- CoPtNi$_{2}$Si$_{4}$ (Amm2, #38), Amm2 ordered phase, 50% dissimilar pairs: DFT-LDA (remark: doubtful: it includes the strain energy of another functional's geometry) energy difference ΔE with respect to the I4mm arrangement having 100% dissimilar-atom pairs -19.98 meV/atom